Crystal  Symmetry  System  Theory  Remark  Result
Au2Sb  P63/mmc  (0001) surface, 12.8 Å film  DFT-HSE06  -  calculated energy band gap 0.0 eV
Mo1 Pt4 W1  No. 123  (110) surface, 5.8-Å-thick slab  DFT-HSE06  -  WF 5.2 eV
Al3 Pt4 Zn1  No. 139  -  DFT-HSE06  doubtful: it includes the strain energy of another functional's geometry  formation energy -1.0 eV atom⁻¹
Cu3 O4 Sr1  No. 123  neutral argon in an interstitial position, 32-atom host supercell  BEEF-vdW  -  density of states within about 0.4 eV of the Fermi energy 0.398 states/eV per atom; spin polarization ratio near the Fermi energy 4.10 %; net spin magnetisation per cell 1.768 Bohr magnetons; highest spin moment of any atom 0.422 Bohr magnetons
Fe2 Ga1 Mn1  No. 71  (100) surface, 8.8-Å-thick slab  DFT-PBEsol  -  WF 4.0 eV
TiS2  I41/amd  -  optB88-vdW  -  calculated electronic gap between occupied and empty levels 0.000 eV
C2 N1 Ti3  No. 71  (010) surface, 8.5-Å-thick slab  DFT (LDA)  doubtful: it includes the strain energy of another functional's geometry  γ_surf 1.9 J/m^2
Hg2 Se3 Zn1  No. 156  neutral selenium vacancy (next to 3 Hg and 1 Zn), vs. pure elements, 24 atoms/cell  DFT (LDA)  -  formation energy 1.9 eV